DFT results

Nb (niobium) [Im$\bar{3}$m], in shear on (112) along [11-1], other stresses relaxed | r2SCAN (remark: the structure may change to another form before the highest stress) | bond length d of the most stretched Nb–Nb pair at a shear strain of 28% 3.325 Å